First-principles data

monoclinic hafnia in P21/c, no. 14, nearest-neighbor In(Hf)–Mg(Hf) pair, charge state -1 / r2SCAN meta-GGA (remark: such values missed their lab check, which had only other elements) / initial-state Hf 4f BE shift vs. pristine bulk (one atom, 4.4 Å from defect center): -0.28 eV / initial-state Hf 4f BE shift vs. pristine bulk (one atom, 4.5 Å from defect center): -0.19 eV
hafnon (hafnium silicate), nearest-neighbor P(Si)–V(O) pair, charge state -1 / r2SCAN meta-GGA (remark: such values missed their lab check, which had only other elements; the frozen core may make Hf's shifts 10 to 20% too large) / initial-state Hf 4f BE shift vs. pristine bulk (one atom, 2.8 Å from defect center): -0.72 eV / initial-state Hf 4f BE shift vs. pristine bulk (one atom, 2.9 Å from defect center): -0.06 eV / initial-state Hf 4f BE shift vs. pristine bulk (one atom, 3.4 Å from defect center): -0.31 eV / initial-state Hf 4f BE shift vs. pristine bulk (one atom, 4.1 Å from defect center): -0.86 eV / initial-state Hf 4f BE shift vs. pristine bulk (one atom, 5.4 Å from defect center): -0.53 eV